First-principles data

With ωB97M-V/SMD//B3LYP-D4, we obtain for the first transition state in the aqueous oxidation of the Si-Si bond of SiH2(OH)-SiH2OH (a cluster model of silicon) by peracetic acid (3 further explicit waters, etchant at 1 mol/L, multistep oxidation; at this point: Si-O forms and 2 H transfers) a WBI of the Si–Si bond to the leaving group of 0.92, an intrinsic atomic orbital (IAO) charge on the Si center of 0.79 e, a partial charge on the leaving silicon from intrinsic atomic orbital analysis of 0.81 e and a Si-O Wiberg bond order (forming bond) of 0.32. With r2SCAN+rVV10, we obtain for one Ni atom on a substrate-free 1T-TiS2 single layer with an isolated S vacancy in the upper atomic plane of S (at the transition state for passing through) a distortion energy of the sheet of 2.17 eV. Calculations on the elementary step RuH(PF2)2(PF3)2* + * → RuH(PF2)2(PF3)* + PF3* on Ru(0001) with r2SCAN+rVV10//rev-vdW-DF2 (remark: the same calculation in rev-vdW-DF2 missed its lab check; a bond is so stretched that an adsorbate may be little more than its pieces; the barrier may be far too high, as the path may not begin at the reactant's lowest pose; the path may not begin at the reactant's pose) yield an activation energy (Ea) relative to the adsorbed reactant state of 0.51 eV. With GGA-PBEsol, we obtain for the band of the N-C stretch of CH3 bonded to N (mixed with the C-C stretch of CH3 bonded to C; the lower in wavenumber of 2 such; 3 modes per cell) at the reacting site after the step O-H* + Hf(NEtMe)4 → O-Hf(NEtMe)3* + HNEtMe on Si(100)-2×1 saturated with one OH and one H per dimer (OH groups aligned on one side of the row) (1.2 nm² cell) (remark: not checked against measurements; the product may have lower forms; rough, from few k-points) an integrated IR absorption intensity per cell, summed over both in-plane polarisations of 240 km/mol. Calculations on the gas-phase addition reaction of MoOCl4 with H2 giving MoH(OH)Cl4 with r2SCAN-D4//ωB97X-D3(BJ) (remark: not checked against measurements) yield a reaction enthalpy ΔHr (298 K) of 79.6 kJ/mol. With B2GP-PLYP-D3(BJ)//ωB97X-D3(BJ), we obtain for TaClBr4 → TaBr4 + Cl (gas phase) (remark: not checked against measurements) a bond dissociation energy (BDE) at 0 K of 3.66 eV. With RPBE on r2SCAN geometries, we obtain for slip by 1/6[11-2] on (111) in metallic silver (Fm-3m) (remark: not checked against measurements) a γ_usf with in-plane atomic positions held fixed and relaxation along the plane normal of 83.8 mJ/m² and a γ-surface energy at the full slip vector, atoms relaxed only perpendicular to the slip plane of 14.0 mJ/m². With LAK on r2SCAN geometries, we obtain for a Zn atom (bonded to 4 O; to 5 O without the defect; 3.89 Å from the defect) at an O vacancy holding two H (charge 0; as two H on metals; the missing O was bonded to 1 In and 3 Zn; nearest metals Zn at 1.9 Å, Zn at 2.1 Å, Zn at 2.3 Å, In at 2.6 Å and Zn at 3.1 Å) in amorphous oxide with a metal composition of In:Ga:Zn = 1:1:4 (remark: such values missed their lab check; a learned potential made the glass) a ⁶⁷Zn NMR quadrupolar coupling parameter C_Q of -13.9 MHz. With r²SCAN, we obtain for tetragonal (P42/nmc) Hf0.5Zr0.5O2 with B on 12.5% of the cation sites and compensating vacancies on 3.12% of the O sites (stress-free, one quasi-random Hf14Zr14B4O62 cell) (remark: the same calculation in r2SCAN+rVV10 missed its lab check; the tetragonal cell is distorted, and is tetragonal only on average) a total energy difference with respect to the polar Pca2_1 polymorph of 79.2 meV per formula unit. With optB86b-vdW, we obtain for a 4-layer stack of InSe in AbbA CaaC AccA CbbC stacking (sites lettered from the bottom, anions in capitals) (remark: not checked against measurements) a valence-band maximum (VBM) vs. vacuum above the slab of -5.620 eV and an E_CBM − E_vac (top side) of -4.929 eV. With HSE, we obtain for a Cd(Al) center in alpha-aluminum(III) oxide (R-3c) (net spin 1 μB at charge 0 and 0 μB at charge -1) (remark: the carrier changes its orbital on the way; from an extrapolated curve; such barriers missed their lab check, and real ones can be far lower) a height of the crossing point above the initial-state minimum in the configuration coordinate diagram, hole capture at q = -1 of 0.07 eV. Calculations on the reaction MoI4* + H* → MoI3* + HI* on Si-terminated Mo3Si(110) with RPBE//rev-vdW-DF2 (remark: this method puts whole depositions too far uphill) yield a ΔE_rxn (species adsorbed separately) of 0.11 eV.